Calculated properties

Within ωB97M-V/SMD//B3LYP-D4, the aqueous cleavage of the Si-O bond of Si(CH3)(OH)2-OSiH3 (a cluster model of a low-k organosilicate) by F⁻ with NH4⁺ (3 further explicit waters, etchant at 1 mol/L, its parts already together, associative path) (remark: this method missed its lab check) is found to have a relative Gibbs energy of the pre-reactive complex (25 °C, separated reactants as zero) of 13.1 kJ/mol, a Gibbs free energy of the first transition state (Si-F bond formation) relative to the separated reactants at 25 °C of 51.1 kJ/mol, a Gibbs free energy of the intermediate (adduct) relative to the separated reactants at 25 °C of 36.9 kJ/mol, a relative free energy of TS2 at 25 °C (Si-O cleavage, separated reactants taken as zero) of 64.4 kJ/mol and a relative free energy of the product complex (PC) at 25 °C, with the sum of the isolated reactants set to zero of 30.4 kJ/mol.

Within r2SCAN-D4/SMD//B3LYP-D4, the aqueous cleavage of the Si-Ge bond of SiH3-GeH3 (a cluster model of SiGe) by HF (3 further explicit waters, etchant at 1 mol/L, associative path) (remark: this method missed its lab check) is found to have a relative Gibbs energy of the pre-reactive complex (25 °C, separated reactants as zero) of 29.3 kJ/mol, a free energy of TS1 with respect to the isolated reactants at 25 °C (Si–F formation with 2 H transfers) of 73.2 kJ/mol, a Gibbs free energy of the intermediate (adduct) relative to the separated reactants at 25 °C of 72.6 kJ/mol, a Gibbs free energy of TS2 (Si–Ge bond cleavage with 2 H transfers) relative to the separated reactants at 25 °C of 82.4 kJ/mol and a relative free energy of the product complex (PC) at 25 °C, with the sum of the isolated reactants set to zero of -35.6 kJ/mol.

the aqueous cleavage of the Si-Si bond of Si(OH)-Si under the dimer of a nine-atom cage cut from Si(100) and capped with H (a cluster model of silicon) by F⁻ (explicit solvation by 3 further H2O, 1 mol dm⁻³ etchant, by an associative mechanism) was studied in PBE0-D3(BJ)/SMD//B3LYP-D4 (remark: this method missed its lab check), where its relative Gibbs energy of the pre-reactive complex (25 °C, separated reactants as zero) equals 15.8 kJ/mol, its Gibbs free energy of the first transition state (Si-F bond formation) relative to the separated reactants at 25 °C equals 45.2 kJ/mol, its free energy of intermediate 1 (adduct) at 25 °C with respect to the separated reactants equals 31.7 kJ/mol, its relative Gibbs energy of TS2 (Si-Si cleavage, 25 °C, separated reactants = 0) equals 56.8 kJ/mol, its ΔG(IM2) relative to isolated reactants (bond cleaved, new group on central atom, T = 25 °C) equals 53.2 kJ/mol and its Gibbs free energy of TS3 (H transfer) relative to the separated reactants at 25 °C equals 52.5 kJ/mol.

Within PBE0-D3(BJ)/SMD//B3LYP-D4, Si–Si bond cleavage by aqueous OH⁻ at the (111)-like Si(OH)-Si corner site of the H-terminated Si10 cage cluster (1 M etchant, +3 explicit H2O, direct reaction, no adduct formed) (remark: this method missed its lab check) is found to have a relative Gibbs energy of the pre-reactive complex (25 °C, separated reactants as zero) of -20.9 kJ/mol, a free-energy barrier from the infinitely separated reactants to the first TS at 25 °C (Si–O bond formation, Si–Si bond rupture and H transfer) of 67.3 kJ/mol, a free energy at 25 °C of the bond-cleaved intermediate with a new group on the centre, relative to the isolated reactants of 12.2 kJ/mol, a TS2 free energy referenced to the free reactants (H-transfer step, T = 25 °C) of 17.6 kJ/mol and a relative free energy of the product complex (PC) at 25 °C, with the sum of the isolated reactants set to zero of -58.9 kJ/mol.

the aqueous cleavage of the B-N bond of B(OH)2-NHB(NH2)2 (a cluster model of boron nitride) by HF2⁻ (explicit solvation by 3 further H2O, 1 mol dm⁻³ etchant, by an associative mechanism) was studied in PBE0-D3(BJ)/SMD//B3LYP-D4 (remark: this method missed its lab check), where its relative Gibbs energy of the pre-reactive complex (25 °C, separated reactants as zero) equals 25.9 kJ/mol, its Gibbs free energy of the first transition state (B-F bond formation) relative to the separated reactants at 25 °C equals 63.2 kJ/mol, its free energy of intermediate 1 (adduct) at 25 °C with respect to the separated reactants equals 37.1 kJ/mol, its relative Gibbs energy of TS2 (2 H transfers, 25 °C, separated reactants = 0) equals 53.2 kJ/mol, its free energy of intermediate 2 (an adduct) with respect to the isolated reactants at 25 °C equals 11.3 kJ/mol and its free energy at 25 °C of the third activated complex (cleavage of the B-N bond) with the separated reactants taken as zero equals 30.1 kJ/mol.

Within LC-ωPBE-D3(BJ)/SMD//B3LYP-D4, Ge-O bond breaking by H3PO4(aq) in GeO2 modeled as a Ge(OH)3-OGe(OH)3 cluster (explicit solvation by 3 further H2O, 1 mol dm⁻³ etchant, by an associative mechanism) (remark: this method missed its lab check) is found to have a relative Gibbs energy of the pre-reactive complex (25 °C, separated reactants as zero) of 5.8 kJ/mol, a Gibbs free energy of the first transition state (Ge-O bond formation) relative to the separated reactants at 25 °C of 24.9 kJ/mol, a Gibbs free energy of the intermediate (adduct) relative to the separated reactants at 25 °C of 20.0 kJ/mol, a relative Gibbs energy of TS2 (Ge-O cleavage and H transfer, 25 °C, separated reactants = 0) of 38.4 kJ/mol and a relative free energy of the product complex (PC) at 25 °C, with the sum of the isolated reactants set to zero of 18.5 kJ/mol.

the wet-etch reaction in which H3PO4 in water breaks the Si-Si bond of silicon modeled as a Si(SiH3)(OH)2-SiH3 cluster (1 M etchant, +3 explicit H2O, direct reaction, no adduct formed) was studied in PBE0-D3(BJ)/SMD//B3LYP-D4 (remark: this method missed its lab check), where its relative Gibbs energy of the pre-reactive complex (25 °C, separated reactants as zero) equals 8.9 kJ/mol, its free-energy barrier from the separated reactants for Si–O bond formation and Si–Si bond cleavage with 3 hydrogen transfers at 25 °C equals 89.5 kJ/mol and its relative free energy of the product complex (PC) at 25 °C, with the sum of the isolated reactants set to zero equals -81.4 kJ/mol.

Within ωB97M-V/C-PCM//B3LYP-D4, the aqueous oxidation of the Si-Si bond of Si(OSiH3)2(SiH3)-SiH3 (a cluster model of silicon under its native oxide) by H2O2 (with 3 extra water molecules treated explicitly, 1 mol L⁻¹ etchant, oxidation via a multistep mechanism) (remark: this method missed its lab check) is found to have a relative Gibbs energy of the pre-reactive complex (25 °C, separated reactants as zero) of 33.0 kJ/mol, a Gibbs free energy of the intermediate (adduct) relative to the separated reactants at 25 °C of 79.5 kJ/mol, a second transition-state free energy at 25 °C for silicon–oxygen bond formation with hydrogen transfer and cleavage of the Si–Si and O–O bonds, referenced to infinitely separated reactants of 113.1 kJ/mol and a relative free energy of the product complex (PC) at 25 °C, with the sum of the isolated reactants set to zero of -515.7 kJ/mol.

the aqueous cleavage of the Si-O bond of Si(OH)3-OSi(OH)3 (a cluster model of SiO2) by water (helped by acetic acid) (explicit solvation by 3 further H2O, 1 mol dm⁻³ etchant, by an associative mechanism) was studied in PBE0-D3(BJ)/SMD//B3LYP-D4 (remark: this method missed its lab check), where its relative Gibbs energy of the pre-reactive complex (25 °C, separated reactants as zero) equals -3.1 kJ/mol, its free energy of TS1 with respect to the isolated reactants at 25 °C (Si–O formation with 2 H transfers) equals 66.0 kJ/mol, its free energy of intermediate 1 (adduct) at 25 °C with respect to the separated reactants equals 63.5 kJ/mol, its relative Gibbs energy of TS2 (2 H transfers, 25 °C, separated reactants = 0) equals 78.0 kJ/mol, its free energy of intermediate 2 (an adduct) with respect to the isolated reactants at 25 °C equals 70.1 kJ/mol and its relative free energy of the product complex (PC) at 25 °C, with the sum of the isolated reactants set to zero equals 15.1 kJ/mol.

Within LC-ωPBE-D3(BJ)/SMD//B3LYP-D4, the aqueous cleavage of the Si-H bond of Si(OSiH3)(SiH3)2-H (a cluster model of silicon's native oxide) by water (associative pathway in pure water, 3 extra explicit H2O) (remark: this method missed its lab check) is found to have a relative Gibbs energy of the pre-reactive complex (25 °C, separated reactants as zero) of 24.3 kJ/mol, a Gibbs free energy of the intermediate (adduct) relative to the separated reactants at 25 °C of 90.2 kJ/mol, a ΔG(TS2, Si–H cleavage + H transfer) vs. separated reactants at 25 °C of 93.9 kJ/mol and a relative free energy of the product complex (PC) at 25 °C, with the sum of the isolated reactants set to zero of -57.5 kJ/mol.

Within ωB97M-V/C-PCM//B3LYP-D4, the reaction of the HF2⁻ anion with Si(GeH3)2F–GeH3 (model compound for SiGe) that cleaves the Si–Ge linkage in water (explicit solvation by 3 further H2O, 1 mol dm⁻³ etchant, by an associative mechanism) (remark: this method missed its lab check) is found to have a relative Gibbs energy of the pre-reactive complex (25 °C, separated reactants as zero) of 23.5 kJ/mol, a free energy of intermediate 1 (adduct) at 25 °C with respect to the separated reactants of 14.6 kJ/mol, a ΔG(IM2) relative to isolated reactants (bond cleaved, new group on central atom, T = 25 °C) of 46.1 kJ/mol and a relative free energy of the product complex (PC) at 25 °C, with the sum of the isolated reactants set to zero of -79.9 kJ/mol.

Within LC-ωPBE-D3(BJ)/SMD//B3LYP-D4, the aqueous cleavage of the Ge-O bond of GeCl3-OGeH3 (a cluster model of GeO2) by water (3 further explicit waters, in pure water, associative path) (remark: this method missed its lab check) is found to have a relative Gibbs energy of the pre-reactive complex (25 °C, separated reactants as zero) of 27.2 kJ/mol, a free energy of intermediate 1 (adduct) at 25 °C with respect to the separated reactants of 24.8 kJ/mol, a TS2 free energy referenced to the free reactants (H-transfer step, T = 25 °C) of 33.4 kJ/mol, a free energy of intermediate 2 (an adduct) with respect to the isolated reactants at 25 °C of 30.1 kJ/mol, a ΔG(INT3, adduct) vs. separated reactants at 25 °C of 28.6 kJ/mol and a relative free energy of the product complex (PC) at 25 °C, with the sum of the isolated reactants set to zero of 23.7 kJ/mol.

the aqueous oxidation of the Si-Si bond of SiH-Si under the dimer of a nine-atom cage cut from Si(100) and capped with H (a cluster model of silicon) by HO2⁻ (with 3 extra water molecules treated explicitly, 1 mol L⁻¹ etchant, oxidation via a multistep mechanism) was studied in LC-ωPBE-D3(BJ)/SMD//B3LYP-D4 (remark: this method missed its lab check), where its relative Gibbs energy of the pre-reactive complex (25 °C, separated reactants as zero) equals 14.4 kJ/mol, its ΔG (separated reactants → intermediate, bond uncleaved, T = 25 °C) equals 23.8 kJ/mol, its ΔG(TS2) vs. separated reactants (Si–O forming, Si–Si and O–O breaking, 25 °C) equals 75.3 kJ/mol and its relative free energy of the product complex (PC) at 25 °C, with the sum of the isolated reactants set to zero equals -470.0 kJ/mol.

Within LC-ωPBE-D3(BJ)/SMD//B3LYP-D4, the Si-H cleavage reaction between the HF2⁻ anion and SiGe in aqueous media (cluster model: Si(GeH3)F2-H) (explicit solvation by 3 further H2O, 1 mol dm⁻³ etchant, by an associative mechanism) (remark: this method missed its lab check) is found to have a relative Gibbs energy of the pre-reactive complex (25 °C, separated reactants as zero) of 29.7 kJ/mol, a free energy of intermediate 1 (adduct) at 25 °C with respect to the separated reactants of 4.4 kJ/mol, a Gibbs free energy ΔG at 25 °C of the second transition state, in which the Si–F bond forms and hydrogen is transferred, referenced to infinitely separated reactants of 30.0 kJ/mol, a free energy of intermediate 2 (an adduct) with respect to the isolated reactants at 25 °C of 25.7 kJ/mol, a Gibbs energy of the third transition state relative to the separated reactants (Si-H breaks and H transfer, 25 °C) of 37.3 kJ/mol and a relative free energy of the product complex (PC) at 25 °C, with the sum of the isolated reactants set to zero of -103.7 kJ/mol.

Si-O bond breaking by F⁻ (aqueous, SiO_xN_y cluster model Si(NH2)2(OH)-OSiH3) (explicit solvation by 3 further H2O, 1 mol dm⁻³ etchant, by an associative mechanism) was studied in PBE0-D3(BJ)/SMD//B3LYP-D4 (remark: this method missed its lab check), where its relative Gibbs energy of the pre-reactive complex (25 °C, separated reactants as zero) equals 18.8 kJ/mol, its Gibbs free energy of the first transition state (Si-F bond formation) relative to the separated reactants at 25 °C equals 56.0 kJ/mol, its Gibbs free energy of the intermediate (adduct) relative to the separated reactants at 25 °C equals 29.4 kJ/mol, its relative free energy of TS2 at 25 °C (Si-O cleavage, separated reactants taken as zero) equals 66.5 kJ/mol and its relative free energy of the product complex (PC) at 25 °C, with the sum of the isolated reactants set to zero equals 12.7 kJ/mol.

Within PBE0-D3(BJ)/SMD//B3LYP-D4, the aqueous cleavage of the Si-Ge bond of Si(SiH3)2(OH)-GeH3 (a cluster model of SiGe) by HF (3 further explicit waters, etchant at 1 mol/L, associative path) (remark: this method missed its lab check) is found to have a relative Gibbs energy of the pre-reactive complex (25 °C, separated reactants as zero) of 15.3 kJ/mol, a free energy of TS1 with respect to the isolated reactants at 25 °C (Si–F formation with 2 H transfers) of 57.6 kJ/mol, a free energy of intermediate 1 (adduct) at 25 °C with respect to the separated reactants of 53.6 kJ/mol, a relative free energy of TS2 at 25 °C (Si-Ge cleavage, separated reactants taken as zero) of 78.4 kJ/mol, a ΔG(IM2) relative to isolated reactants (bond cleaved, new group on central atom, T = 25 °C) of 65.3 kJ/mol and a relative free energy of the product complex (PC) at 25 °C, with the sum of the isolated reactants set to zero of -48.3 kJ/mol.

the aqueous oxidation of the Si-Si bond of SiH3-SiH3 (a cluster model of silicon) by H2O2 with NH3 (3 extra explicit H2O, preassociated etchant at 1 mol/L, multistep oxidation) was studied in DLPNO-CCSD(T)/CBS//B3LYP-D4 plus ωB97M-V/SMD solvation (remark: this method missed its lab check), where its relative Gibbs energy of the pre-reactive complex (25 °C, separated reactants as zero) equals 32.6 kJ/mol, its Gibbs free energy of the first transition state (Si-O bond formation) relative to the separated reactants at 25 °C equals 66.4 kJ/mol, its Gibbs free energy of the intermediate (adduct) relative to the separated reactants at 25 °C equals 59.3 kJ/mol, its ΔG(TS2) vs. separated reactants (Si–O forming, Si–Si and O–O breaking, 25 °C) equals 81.6 kJ/mol and its relative free energy of the product complex (PC) at 25 °C, with the sum of the isolated reactants set to zero equals -478.5 kJ/mol.

Within ωB97M-V/C-PCM//B3LYP-D4, the aqueous cleavage of the Si-N bond of Si(OH)-NH at a corner of the cage Si4(NH)6, whose other corners bear H (a cluster model of silicon nitride) by water (3 additional explicit water molecules, pure water, direct pathway without an adduct) (remark: this method missed its lab check) is found to have a relative Gibbs energy of the pre-reactive complex (25 °C, separated reactants as zero) of 8.8 kJ/mol, a Gibbs free energy of the transition state (Si–O formation, Si–N cleavage) relative to the separated reactants at 25 °C of 65.4 kJ/mol and a relative free energy of the product complex (PC) at 25 °C, with the sum of the isolated reactants set to zero of -80.6 kJ/mol.

the aqueous oxidation of the Si-Ge bond of Si(OSiH3)2(GeH3)-GeH3 (a cluster model of SiGe under its native oxide) by H2O2 (3 further explicit waters, etchant at 1 mol/L, multistep oxidation) was studied in ωB97M-V/SMD//B3LYP-D4 (remark: this method missed its lab check), where its relative Gibbs energy of the pre-reactive complex (25 °C, separated reactants as zero) equals 33.0 kJ/mol, its Gibbs free energy of the intermediate (adduct) relative to the separated reactants at 25 °C equals 71.7 kJ/mol, its Gibbs energy of the second transition state relative to the separated reactants (Ge-O forms, Si-Ge breaks, O-O breaks and 2 H transfers, 25 °C) equals 102.8 kJ/mol and its relative free energy of the product complex (PC) at 25 °C, with the sum of the isolated reactants set to zero equals -447.1 kJ/mol.

the aqueous cleavage of the Si-H bond of Si(SiH3)(NH2)(OH)-H (a cluster model of silicon with nitrogen) by water (associative pathway in pure water, 3 extra explicit H2O) was studied in PBE0-D3(BJ)/SMD//B3LYP-D4 (remark: this method missed its lab check), where its relative Gibbs energy of the pre-reactive complex (25 °C, separated reactants as zero) equals 10.7 kJ/mol, its free energy of TS1 with respect to the isolated reactants at 25 °C (Si–O formation with 2 H transfers) equals 52.7 kJ/mol, its Gibbs free energy of the intermediate (adduct) relative to the separated reactants at 25 °C equals -6.2 kJ/mol, its ΔG(TS2) vs. separated reactants (Si-H breaks, 2 H transfers, 25 °C) equals 68.9 kJ/mol and its relative free energy of the product complex (PC) at 25 °C, with the sum of the isolated reactants set to zero equals -80.0 kJ/mol.

Within LC-ωPBE-D3(BJ)/SMD//B3LYP-D4, the aqueous cleavage of the Al-O bond of Al(OH)2(H2O)-OAl(OH)2(H2O) (a cluster model of Al2O3) by oxalic acid (plus 3 explicit H2O, etchant conc. 1 M, route beginning with attachment of the incoming group to the metal) (remark: this method missed its lab check; includes the metal's uptake of water; the metal may hold too few waters; forms with a further bridge, which can be much lower, were left out) is found to have a relative Gibbs energy of the pre-reactive complex (25 °C, separated reactants as zero) of -7.6 kJ/mol, a free energy of TS1 with respect to the isolated reactants at 25 °C (Al–O formation with 2 H transfers) of 8.7 kJ/mol, a relative Gibbs energy of intermediate 1 (bond intact, new group other than H2O on the metal center, 25 °C, separated reactants = 0) of -39.5 kJ/mol, a second-intermediate free energy referenced to the free reactants (bond not yet broken, entering group other than water bonded to the metal, 25 °C) of -106.4 kJ/mol, a free energy at 25 °C of the third activated complex (cleavage of the Al-O bond) with the separated reactants taken as zero of -26.2 kJ/mol and a relative free energy of the product complex (PC) at 25 °C, with the sum of the isolated reactants set to zero of -64.1 kJ/mol.

Within r2SCAN-D4/SMD//B3LYP-D4, hydrolytic Si–N scission mediated by aqueous NH3 in a Si(OH)3-N(SiH3)2 cluster representing silicon nitride (explicit solvation by 3 further H2O, 1 mol dm⁻³ etchant, by an associative mechanism) (remark: this method missed its lab check) is found to have a relative Gibbs energy of the pre-reactive complex (25 °C, separated reactants as zero) of -1.5 kJ/mol, a Gibbs energy of activation for TS1 measured from the separated reactants (Si-O formation and H transfer, 25 °C) of 48.5 kJ/mol, a Gibbs free energy of the intermediate (adduct) relative to the separated reactants at 25 °C of 39.8 kJ/mol, a relative Gibbs energy of TS2 (Si-N cleavage and H transfer, 25 °C, separated reactants = 0) of 59.6 kJ/mol and a relative free energy of the product complex (PC) at 25 °C, with the sum of the isolated reactants set to zero of -14.1 kJ/mol.

Within PBE0-D3(BJ)/SMD//B3LYP-D4, the aqueous cleavage of the Si-O bond of Si(OH)3-OAs(OH)2 (a cluster model of arsenic-doped oxide) by acid hydrolysis with H3O⁺ (explicit solvation by 3 further H2O, 1 mol dm⁻³ etchant, by an associative mechanism) (remark: this method missed its lab check; probably too high, as the hydronium must stay beside the bond) is found to have a relative Gibbs energy of the pre-reactive complex (25 °C, separated reactants as zero) of 19.1 kJ/mol, a Gibbs energy of activation for TS1 measured from the separated reactants (Si-O formation and H transfer, 25 °C) of 75.5 kJ/mol, a Gibbs free energy of the intermediate (adduct) relative to the separated reactants at 25 °C of 75.4 kJ/mol, a relative Gibbs energy of TS2 (Si-O cleavage and H transfer, 25 °C, separated reactants = 0) of 73.9 kJ/mol and a relative free energy of the product complex (PC) at 25 °C, with the sum of the isolated reactants set to zero of 22.1 kJ/mol.

Within r2SCAN-D4/SMD//B3LYP-D4, Si-N bond breaking in silicon nitride (modeled by the cluster Si(NH2)3-NH2) by an aqueous etchant of HF plus HCl (3 extra explicit H2O, [preassociated etchant] = 1 M, associative mechanism) (remark: this method missed its lab check) is found to have a relative Gibbs energy of the pre-reactive complex (25 °C, separated reactants as zero) of -46.6 kJ/mol, a Gibbs free energy of the first transition state (Si-F bond formation) relative to the separated reactants at 25 °C of -26.6 kJ/mol, a free energy of intermediate 1 (adduct) at 25 °C with respect to the separated reactants of -124.1 kJ/mol, a free energy of intermediate 2 (an adduct) with respect to the isolated reactants at 25 °C of -123.4 kJ/mol, a relative free energy of TS2 at 25 °C (Si-N cleavage, separated reactants taken as zero) of -80.2 kJ/mol and a relative free energy of the product complex (PC) at 25 °C, with the sum of the isolated reactants set to zero of -160.0 kJ/mol.